Calculated properties

Crystal  Space group  Case  Method  Remark  Result
FeCo2Pt (110)  P4mm, no. 99  5.6 Å film  PBEsol  -  net magnetization 1.7 μB per atom
ZrNb4Mn5 (110)  P4/mmm, no. 123  6.5 Å film  LDA  doubtful: it includes the strain energy of another functional's geometry  surface formation energy 3.1 J m-2